Computed values

The (010) surface plane of Al2As4In3N [R3m] (6.0-Å-thick slab) was studied in DFT-PBEsol, where its E_vac − E_VBM equals 5.03 eV.